Computed values

1. Cs2PbCdBr3Cl3 in Pmmm: SevenNet-0 (machine-learned potential) (remark: doubtful: the cell and its end members may not have kept one structure) ΔE_mix vs. P4/mmm Cs2PbCdBr6 and P4/mmm Cs2PbCdCl6 -3.479 meV atom⁻¹